Simulation summary

O in place of one Si atom in the top plane of the Si-terminated IrSi(011) surface (axes b < a < c, O relaxes off the site) was studied in RPBE on rescaled rev-vdW-DF2 geometries (remark: the same calculation in rev-vdW-DF2 missed its lab check on pure metals; a whole plane shifted sideways, so it may depend on the slab's size), where its substitution energy of O for Si (O referenced to gas-phase H2O minus H2, Si to solid Si) equals 3.07 eV and its segregation energy relative to the equivalent site 4.5 Å below the surface (negative if this site is favored) equals -2.08 eV.